First-principles data

Crystal; Space group; Functional; Average atomic basin volume of lanthanum from Bader analysis [Å³]; Average atomic basin volume of nitrogen from Bader analysis [Å³]; Average atomic basin volume of selenium from Bader analysis [Å³]
La3NSe3; Pnma; r²SCAN+rVV10; 21.8; 16.7; 34.0